Formula & Symmetry & Functional & Magnetic moment [μB/atom] \\
\hline
LaAg16Ga8Al7Se32 & P-4 & HSEsol & 0.00 \\